DFT results

When the gas-phase dissociative electron attachment e⁻ + AlH(SMe) → Al(SMe) + H⁻ is calculated with PBE0-D3(BJ)//ωB97X-D3(BJ) (remark: not checked against measurements), the thermochemical threshold at 0 K is 1.25 eV.